Relaxed structures from a DFT study of interstitial P in InP (F-43m)

They can include metastable forms, forms that only their symmetry keeps from distorting, and reference structures, such as a clean host or a free molecule. Many lattices were held, and may come from another functional. Learned potentials proposed many of the starting structures, and made any amorphous part.

A supercell with the defect (32 In and 33 P atoms, charge -1), relaxed in r2SCAN:
65
Lattice="0 0 11.8134 0 11.8135 0 -11.8135 0 0" pbc="T T T"
In -8.907 8.858 0.014
In -5.915 11.812 0.008
P -0.677 9.891 0.69
P -4.472 1.549 1.449
P -4.47 7.312 1.443
P -10.303 1.543 1.492
P -7.38 4.39 1.468
P -1.479 4.449 1.473
P -10.278 7.292 1.514
P -7.381 10.321 1.476
P -2.271 9.886 2.285
In -5.86 8.864 2.94
In -8.862 11.806 2.932
In -11.81 3.006 2.953
In -5.928 2.968 2.97
In -8.814 5.856 2.958
In -2.962 5.92 2.962
In -11.777 8.809 2.99
In -3.109 0.199 3.091
P -7.389 1.463 4.434
P -4.442 4.435 4.439
P -7.37 7.381 4.413
P -10.341 10.349 4.426
P -1.461 1.543 4.459
P -10.313 4.425 4.45
P -1.439 7.29 4.487
P -4.513 10.358 4.515
In -8.859 2.94 5.904
In -2.971 2.971 5.918
In -11.802 5.859 5.95
In -5.912 5.925 5.914
In -8.875 8.837 5.887
In -2.941 8.857 5.857
In -0.022 11.809 5.902
In -5.961 11.804 5.96
P -10.328 1.463 7.375
P -4.44 1.472 7.385
P -7.386 4.428 7.379
P -1.476 4.39 7.384
P -10.348 7.384 7.396
P -4.41 7.379 7.378
P -7.383 10.287 7.383
P -1.479 10.323 7.381
In -11.787 2.971 8.838
In -2.947 5.862 8.824
In -8.811 11.798 8.807
In -2.94 0.006 8.85
In -5.914 2.95 8.85
In -8.849 5.925 8.853
In -5.887 8.841 8.873
In -0.013 8.868 8.901
P -7.379 1.468 10.321
P -1.501 1.556 10.293
P -10.323 4.438 10.325
P -4.454 4.432 10.309
P -1.504 7.313 10.293
P -10.259 10.36 10.261
P -4.421 10.356 10.34
P -7.387 7.385 10.351
In -11.682 0.204 11.662
In -8.846 2.966 11.791
In -2.966 3.008 11.801
In -11.803 5.922 11.806
In -5.942 5.865 11.811
In -2.981 8.831 11.78

A supercell with the defect (32 In and 33 P atoms, charge -1), relaxed in PBEsol:
65
Lattice="0 0 11.8134 0 11.8135 0 -11.8135 0 0" pbc="T T T"
In -5.922 0.015 0.023
In -2.978 2.997 0.006
In -5.904 5.934 0.035
In -0.024 5.97 0.017
In -8.939 8.892 0.025
P -0.853 9.736 0.558
P -4.365 7.447 1.389
P -10.343 1.495 1.462
P -4.424 1.491 1.488
P -7.384 4.427 1.473
P -1.483 4.457 1.478
P -7.384 10.33 1.479
P -10.402 7.441 1.559
P -2.09 9.736 2.379
In -8.851 0.016 2.931
In -11.792 3 2.942
In -8.861 5.931 2.915
In -2.938 5.977 2.939
In -5.826 8.891 2.932
In -5.912 2.969 2.953
In -2.987 0.101 3.079
In -11.783 8.802 3.302
P -7.38 1.48 4.428
P -1.428 1.539 4.449
P -10.298 4.437 4.427
P -4.43 4.464 4.396
P -7.344 7.389 4.376
P -10.255 10.396 4.514
P -4.477 10.367 4.516
P -1.481 7.225 4.618
In -11.811 0.027 5.939
In -8.849 2.955 5.899
In -2.972 2.961 5.861
In -5.917 5.914 5.887
In -8.806 8.83 5.896
In -2.972 8.848 5.922
In -5.946 11.812 5.943
In -11.782 5.789 6.002
P -10.317 1.501 7.403
P -4.445 1.501 7.359
P -1.477 4.312 7.381
P -7.383 4.437 7.381
P -10.306 7.366 7.368
P -4.459 7.366 7.398
P -7.381 10.311 7.379
P -1.476 10.336 7.385
In -2.958 0.025 8.829
In -2.986 5.785 8.762
In -11.792 8.845 8.846
In -8.818 11.808 8.817
In -11.789 2.963 8.899
In -5.916 2.953 8.859
In -8.847 5.914 8.877
In -5.962 8.83 8.868
P -1.473 7.219 10.146
P -10.284 10.366 10.249
P -7.387 1.479 10.333
P -1.523 1.542 10.311
P -4.471 4.434 10.337
P -4.516 10.397 10.254
P -10.338 4.467 10.368
P -7.422 7.39 10.389
In -2.979 8.805 11.458
In -11.775 0.106 11.679
In -8.857 2.969 11.805

A supercell with the defect (32 In and 33 P atoms, charge -1), relaxed in RPBE:
65
Lattice="0 0 11.8134 0 11.8135 0 -11.8135 0 0" pbc="T T T"
In -5.922 0.014 0.024
In -2.98 3.009 0.005
In -5.917 5.933 0.038
In -0.024 5.981 0.023
In -8.952 8.898 0.027
P -0.847 9.727 0.56
P -4.37 7.444 1.379
P -10.345 1.496 1.466
P -4.417 1.489 1.481
P -7.382 4.415 1.476
P -1.483 4.463 1.48
P -7.384 10.328 1.477
P -10.397 7.438 1.57
P -2.097 9.723 2.376
In -8.851 0.013 2.928
In -11.787 3.009 2.941
In -8.85 5.929 2.915
In -2.939 5.989 2.937
In -5.814 8.899 2.927
In -5.901 2.961 2.954
In -2.973 0.102 3.066
In -11.784 8.797 3.313
P -7.379 1.479 4.425
P -1.418 1.539 4.443
P -10.293 4.442 4.428
P -4.43 4.469 4.391
P -7.336 7.393 4.369
P -10.253 10.399 4.515
P -4.476 10.38 4.516
P -1.483 7.215 4.634
In -2.976 2.958 5.847
In -11.81 0.028 5.941
In -5.951 0.001 5.949
In -8.846 2.955 5.898
In -5.919 5.915 5.887
In -8.804 8.824 5.891
In -2.975 8.854 5.919
In -11.777 5.779 6.016
P -10.316 1.504 7.403
P -4.445 1.506 7.357
P -1.477 4.295 7.382
P -7.384 4.438 7.382
P -10.304 7.368 7.369
P -4.462 7.369 7.397
P -7.381 10.305 7.381
P -1.475 10.337 7.385
In -2.991 5.778 8.75
In -2.959 0.026 8.825
In -11.789 8.849 8.849
In -8.813 11.811 8.814
In -11.785 2.957 8.909
In -5.916 2.955 8.86
In -8.85 5.912 8.879
In -5.966 8.821 8.874
P -1.47 7.21 10.132
P -10.287 10.379 10.248
P -7.384 1.48 10.333
P -1.533 1.544 10.315
P -4.477 4.443 10.337
P -4.519 10.399 10.25
P -10.341 4.469 10.375
P -7.435 7.391 10.396
In -2.979 8.801 11.445
In -11.789 0.11 11.693
In -8.858 2.966 11.804
